| compound | space group | case | theory | remark | result |
|---|---|---|---|---|---|
| Ba2Cu2HfSeS4 | C2/m | - | DFT-PBEsol | - | volume 22.0 Å³ per atom |
| Al4NAs2P | P3m1, No. 156 | - | DFT-PBEsol | - | volume 18.8 Å³ per atom |
| LaYCu2Se4 | P-3m1 | - | DFT-r2SCAN | - | mean electron mass 0.74 electron masses |
| In5Cl2Br3 | C2/m, No. 12 | - | PET-MAD-S 1.6 (machine-learned potential) | - | volume 34.4 Å³ per atom |
| YVB4 | P6/mmm, No. 191 | - | MS1 | - | calculated band gap 0.00 eV |
| SnPtS2Te2 | P2/m, No. 10 | - | rVV10 | doubtful: it relaxed to a cell whose proportions differ from the given one's by over 8% | elastic Debye temperature 192.3 K |
| NaNiO2 | P2_1/c, No. 14 | +1.5% shear strain between [100] and [010] | vdW-DF-C09 | - | net moment 0.25 μB per atom |
| Tl2PtBr5Cl | I4mm, No. 107 | - | DFT-PBEsol | - | volume 28.4 Å³ per atom |